Calculated properties

According to strained cells' levels (r2SCAN, without spin-orbit coupling), Mg2HgTe3 [Imm2] (temperature: 600, bands: hse06, carriers: electrons, doping: 19) has an electrons' deformation potential of 3.9 eV.
According to strained cells' levels (r2SCAN, without spin-orbit coupling), BaHgO₂ [R-3m] (temperature: 300, bands: hse06, carriers: electrons, doping: 19) has an electrons' deformation potential of 1.9 eV.
At the strained cells' levels (r2SCAN, without spin-orbit coupling) level, tetradymite-type Bi₂SeTe₂ shows an electrons' deformation potential of 4.6 eV.
At the strained cells' levels (r2SCAN, without spin-orbit coupling) level, CuGa3P2Se2 [P-4m2] (temperature: 300, bands: hse06, carriers: electrons, doping: 19) shows an electrons' deformation potential of 6.3 eV.
According to strained cells' levels (r2SCAN, without spin-orbit coupling), Al₂SeTe₂ [Cc] (temperature: 600, bands: hse06, carriers: electrons, doping: 19) has an electrons' deformation potential of 1.7 eV.
According to strained cells' levels (r2SCAN, without spin-orbit coupling), Ag₂GeMgSe₄ [I-4] has an electrons' deformation potential of 4.1 eV.
At the strained cells' levels (r2SCAN, without spin-orbit coupling) level, LiO₆SbTe [R3] (temperature: 600, bands: hse06, carriers: electrons, doping: 19) shows an electrons' deformation potential of 6.9 eV.
According to strained cells' levels (r2SCAN, without spin-orbit coupling), Ag2InAlTe4 [I-4] has an electrons' deformation potential of 5.6 eV.
At the strained cells' levels (r2SCAN, without spin-orbit coupling) level, Ga8SbAs7 [F-43m] shows an electrons' deformation potential of 7.6 eV.
According to strained cells' levels (r2SCAN, without spin-orbit coupling), Be2PbGeAs4 [I-4] has an electrons' deformation potential of 0.7 eV.
According to strained cells' levels (r2SCAN, without spin-orbit coupling), Ba5OS4 [R-3m] (temperature: 900, bands: hse06, carriers: electrons, doping: 19) has an electrons' deformation potential of 3.7 eV.
At the strained cells' levels (r2SCAN, without spin-orbit coupling) level, ordered MgSe₀.₂S₀.₈ [I4/mmm] shows an electrons' deformation potential of 1.8 eV.
At the strained cells' levels (r2SCAN, without spin-orbit coupling) level, Ba₅In₄S₇Te₄ [Imm2] shows an electrons' deformation potential of 2.9 eV.
According to strained cells' levels (r2SCAN, without spin-orbit coupling), Ga₂S₄Sr [Cccm] has an electrons' deformation potential of 0.8 eV.
At the strained cells' levels (r2SCAN, without spin-orbit coupling) level, chalcopyrite ZnSnP2 [I-42d] (temperature: 900, bands: hse06, carriers: electrons, doping: 19) shows an electrons' deformation potential of 6.4 eV.
At the strained cells' levels (r2SCAN, without spin-orbit coupling) level, CuAu-ordered InAlAs2 [P-4m2] shows an electrons' deformation potential of 6.7 eV.